Formula & Space group & Case & Method & Remark & Result \\
\hline
Cu7Zr16N16Se12 & No. 6 & - & r²SCAN & - & net magnetization 0.0 μB/atom \\
Ba6Mg19Al4 & No. 139 & - & r²SCAN & the magnetic order is undecided & net magnetization 0.0 μB/atom \\
Zr2Fe3Ni & No. 51 & (110) face & r²SCAN & - & workfunction 3.7 eV \\
CaFe3Ti4O12 & No. 204 & - & r²SCAN+U & the magnetic order is undecided & net magnetization 0.6 μB/atom \\
LiZr2Ta2C3O2 & No. 156 & - & r²SCAN & - & compression modulus 193 GPa \\
Ni2Pt4AgAu3 & C2/m & - & r²SCAN+rVV10 & the magnetic order is undecided & net magnetization 0.0 μB/atom \\
ScTaW2C4 & P63mc & dilute Cu solute & PBEsol & - & dilute heat of solution of Cu 3.38 eV; E_sol(Cu) at the solubility limit 3.38 eV; Cu impurity relaxation volume Ω_rel 9.7 Å^3; change in heat of solution ΔH_sol on going from the elemental reference to saturation 0.00 eV \\
Hg3S2F2 & No. 199 & - & r²SCAN & - & theoretical E_gap 2.4 eV \\
(XeF2)(TeF6) & No. 148 & (01-12) face & r²SCAN+rVV10 & - & E_vac − E_VBM 8.4 eV \\
WO2(SO4) & No. 14 & - & HSE06+D3 & - & theoretical minimum direct energy gap 3.25 eV; theoretical Eg (with SOC) 3.19 eV; theoretical density 5.17 g cm⁻³; energy above the lowest-energy combination of other phases 26 meV/atom \\
Tl2Si4O9 & No. 176 & - & r²SCAN & - & theoretical minimum direct energy gap 3.76 eV \\
SnNb2AsO7F & No. 7 & - & r²SCAN+rVV10 & - & exfoliation energy per unit area 31.7 meV/Å^2; exfoliation energy without dispersion correction 15.6 meV/Å^2 \\